{"compound": "PdCrSbO6", "space_group": "P42nm", "method": "r²SCAN+U", "computed band gap [eV]": 0.8}
{"compound": "cation-ordered wurtzite Zn3WN4", "method": "r²SCANh", "volume [Å³/atom]": 12}